DFT results

Crystal & System & Functional & Remark & ¹³⁹La Fermi contact hyperfine coupling [MHz] & Anisotropic ¹³⁹La hyperfine coupling constant b (A∥ = a + 2b) [MHz] \\
\hline
hexagonal La2O3 & defect pair of a lanthanum monovacancy and a hafnium-for-lanthanum substitution (V_La–Hf_La), charge -1, spin 1/2, about C1 symmetry, nucleus: La with 8 O at 2.38 to 2.89 Å, 2.79 Å from the atom with the most spin & DD-PBE0 on HSE06 geometries & this charge is never the stable one; not fully relaxed; the isotropic part lacks core polarization & -17.5 & -1.26 \\